Calculated properties

wurtzite GaN (space group P63mc), Sc on Ga's site next to Zn on Ga's site, charge -1, atom: Sc with 4 N at 2.03 to 2.07 Å, part of the defect by PBEsol ΔSCF on r2SCAN geometries (remark: such values missed their lab check, which had only other elements) -> Sc 2p BE shift referenced to the scandium-on-gallium defect with charge 0 -0.53 eV
amorphous InGaZnO_x (In/Ga/Zn molar ratio 1/1/2), Zn atom (bonded to 4 O; 3.87 Å from the defect) at an O vacancy holding one H (charge -1; as H on metal; the missing O was bonded to 2 In and 2 Zn; nearest metals Zn at 1.9 Å, In at 2.1 Å, Zn at 2.7 Å, In at 3.0 Å and Ga at 3.2 Å) by HSE06 on r2SCAN geometries (remark: such values missed their lab check; a learned potential made the glass; metals trap two of the electrons, and in HSE06 such forms are almost never as stable as charge +1; the sign means little, as η is near 1) -> electric quadrupole interaction constant C_Q(⁶⁷Zn) -11.2 MHz
interstitial-type O defect near the boundary of non-crystalline HfO2 on non-crystalline In3GaZn2O8, depth 0.5 Å in a-In3GaZn2O8 from interface 2, q = 0: 1 Hf, 1 O and 2 Zn neighbours, q = -2: 2 Hf and 1 Zn neighbours by HSE06 hybrid DFT (remark: one site in one model; includes a wider rearrangement of the stack; the defect moves or rebonds away from this site; this method missed its lab check) -> Hubbard U of the defect level, U_eff, with q = -1 as the middle charge state -1.18 eV
SiH4(a) → SiH3(a) + H(a) on Si-terminated TaSi2(10-12) predosed to a coverage of 7.9 Br atoms/nm², surface cell area 1.53 nm² by rev-vdW-DF2 (remark: this method missed its lab check on clean surfaces' barriers; the layer has a lower arrangement that the search missed; the surface itself rearranges; the layer rearranges into a higher form than its reference, and a lower one may exist; may include a further rebuilding of the surface; getting through the layer probably has a higher barrier) -> Ea,app (from the gas-phase reactant) 0.97 eV
Mg/Pd(111) (single adatom, B step, triangular microfacet) by r2SCAN+rVV10 (remark: this method missed its lab check on metal adatoms; the slab's magnetism may be an artefact) -> adatom binding energy at the foot of the step, relative to the free atom (negative if bound) -3.694 eV
a-InGaZnO4 terminated by OH at an areal density of 6.9 nm⁻², band of the rock of CH3 bonded to C (mixed with the twist of CH2 bonded to C and Zn; the higher in wavenumber of 2 such; one mode per cell) at the reacting site before the step O-H* + O-ZnEt* → (O)2Zn* + C2H6 (earlier: ZnEt2 binds at O-H and loses Et as C2H6), cell area 1.2 nm² by rev-vdW-DF2 (remark: such values missed their lab check in r2SCAN+rVV10; one small patch, and a learned potential made the glass) -> band position (harmonic approximation) 1214 1/cm
amorphous indium zinc oxide (In:Zn = 2:1 in atomic ratio) with interstitial hydrogen, 168-atom model no. 7 by HISS + transition-state theory with r2SCAN prefactors (remark: a learned potential made the glass; the activation energy is too high, to judge by measurements) -> log10 D0 (cm²/s), q = +1, 100–400 °C -1.2
O vacancy plus H close to the interface between orthorhombic-phase HfO2(100) and amorphous SiO2, 0.3 Å from interface 1, on the orthorhombic HfO2 side by HSE06 hybrid DFT (remark: one site in one model; includes a wider rearrangement of the stack; this method missed its lab check) -> (+1/-1) charge transition level above the VBM of orthorhombic HfO2 4.22 eV
2H-MoSe2 (P63/mmc) with Br on 2.08% of the Se sites (6.7×10²⁰ cm⁻³), bulk layered crystal, periodic array of neutral dopants, at the undoped r2SCAN+rVV10 lattice, no spin-orbit coupling by TASK on r2SCAN+rVV10 geometries (remark: not checked against measurements; its carriers are neither clearly free nor bound) -> total moment μ_tot per dopant 0.96 μB, μ(Br) 0.03 μB, spin magnetic moment on the atoms coordinating Br 0.96 μB
free-standing 2H-MoTe2 monolayer with W at the Te site by rev-vdW-DF2 -> preferred charge state when the Fermi level lies at the middle of the band gap 0.00 e
interstitial N near the interface of SiO2 on Si3N4, 5.9 Å into the amorphous Si3N4 from interface 1, bonded to 3 Si at charge +1, bonded to 3 Si at charge -1, Fermi level at the VBM of amorphous Si3N4, against N2 molecules by HSE06 hybrid DFT (remark: one site in one model; not checked against measurements) -> ΔHf (q = 0) 1.64 eV, ΔHf (q = -1) 3.17 eV
O DB with two Hf back bonds near the amorphous HfO2/monolayer MoS2 interface, 1.2 Å into the amorphous HfO2 from interface 1, total charge 0, reaction: O-H → bare O + H on a nearby anion by r2SCAN+rVV10 + harmonic transition-state theory (remark: one path at one site in one model; only H's modes are counted; no tunnelling; not checked against measurements) -> forward H/D kinetic isotope effect at 125 °C 3.3, forward H/D kinetic isotope effect at 400 °C 2.3
zinc-blende GeSi, Au(Si), ordered approximant, net defect charge +1 e, 1×10²⁶ defects/m³, e-ph scattering omitted by PBEsol (partly with r2SCAN force constants) + T-matrix and Boltzmann transport (remark: the same calculation in r2SCAN missed its lab check on dopants that give free carriers; rough, as its electronic state depends on the k-points; the real, disordered material conducts heat much less well; the force constants are rough) -> ⟨τph-def⁻¹⟩ at 0.5 THz 2.4 ns⁻¹, ⟨τph-def⁻¹⟩ at 1 THz 790 ns⁻¹, ⟨τph-def⁻¹⟩ at 1.5 THz 210 ns⁻¹, ⟨τph-def⁻¹⟩ at 2 THz 140 ns⁻¹, ⟨τph-def⁻¹⟩ at 3 THz 110 ns⁻¹, ⟨τph-def⁻¹⟩ at 4 THz 100 ns⁻¹
F on O's site in amorphous Ga-Zn oxide (Ga:Zn = 1:2), at an O site originally bonded to Ga at 1.83 Å, Ga at 1.85 Å, Zn at 1.99 Å by r2SCAN meta-GGA (remark: a learned potential made the glass; not checked against measurements; one site in one model; one of its charges may have a lower form; includes a lasting rearrangement of the glass) -> (1+/1-) charge transition level below the CBM -0.74 eV
Mg-doped wurtzite ZnS with Mg on 41.7% of cation sites, zero stress, single Zn28Mg20S48 SQS, monodomain state by DFT (PBEsol) (remark: not checked against measurements) -> piezoelectric coefficient d33 5.9 pm/V, piezoelectric coefficient d31 -3.0 pm/V, piezoelectric coefficient d15 -7.4 pm/V, d33,f piezo coefficient of a clamped thin film (c-axis direction) 3.44 pm/V
aqueous conversion of [Co(HSO4)(H2O)5]²⁺ (octahedral, singlet, ligand bound by 1 sulfuryl O, protonated at sulfuryl O) to [Co(HSO4)(H2O)5]²⁺ (octahedral, quintet, ligand bound by 1 sulfuryl O, protonated at sulfuryl O), ligand, in any protonation state: sulfate by LC-ωPBE-D3(BJ)/SMD//B3LYP-D4 with no outer waters (remark: not checked against measurements) -> standard Gibbs energy change at 25 °C 45.6 kJ/mol